Simulation summary

hybrid DFT (HSE06) run on stannite Cu₂CdGeSe₄ [I-42m, tetragonal], iodine at the selenium position (I_Se), sublattice concentration 1/16 finished: theoretical E_gap (HOMO-LUMO) = 0.000 eV
DFT-PBEsol run on InSbTe₂ [R-3m, rhombohedral] finished: theoretical E_gap (HOMO-LUMO) = 0.000 eV
N12-SX run on Ag4InBi [F-43m] finished: theoretical E_gap (HOMO-LUMO) = 0.000 eV
hybrid DFT (HSE06) run on SnSiGe₂ [Pm, monoclinic], neutral vacant tin site (Va_Sn) (next to 3 Ge and 1 Sn), supercell of 32 atoms finished: theoretical E_gap (HOMO-LUMO) = 0.000 eV